PBE run on InSc₃Y₂N₆ (Cm, #8), -3.6% biaxial strain in the (001) plane, other dimensions held finished: calculated band gap = 0.31 eV
PBE run on TiSiC₂ (P3m1, #156) (remark: without LO-TO splitting) finished: highest zone-center phonon frequency = 790 cm⁻¹
rigid-ion Morse (force field) run on Sn₂SiGeO₈ (Immm, #71) finished: energy relative to the Imm2 order = -19.82 meV/atom
PBEsol run on K2PtH4 (I4/mmm), -2.4% uniaxial strain along [100] finished: static dielectric constant = 5.9
PBE run on FeMnB₈ (P2/m, #10), -3% uniaxial strain along [001], other dimensions held finished: density of states within about 0.2 eV of the Fermi level = 0.161 states/eV per atom, spin polarisation near the Fermi level = -14.54 %, largest spin moment on one atom = 0.460 μB, uniaxial stress, positive in tension = -28.33 GPa
LDA run on VSTe (R3m, #160), at 2 GPa (remark: doubtful) finished: volume = 18.9 Å³ per atom
HSE06@PBE run on Hf3ZrS4Se4 (P3m1), +2.4% biaxial strain in the (0001) plane finished: calculated smallest direct gap = 1.565 eV
r2SCAN run on Al₇Sn (P4/mmm, #123), on the lattice of GaAl7 finished: density of states within about 0.2 eV of the Fermi level = 0.374 states/eV per atom